Computed values

indium gallium zinc oxide (InGaZnO₄) (space group P2/m, monoclinic), substitutional Ir impurity at the Ga site, row-ordered Ga/Zn, charge state +1, S = 1/2, approximate Cs symmetry by DD-PBE0 on HSE06 geometries => N↑ − N↓ summed over all Ga atoms 0.02 electrons, N↑ − N↓ summed over all In atoms 0.00 electrons, N↑ − N↓ summed over all Ir atoms 0.65 electrons, N↑ − N↓ summed over all O atoms 0.31 electrons, N↑ − N↓ summed over all Zn atoms 0.01 electrons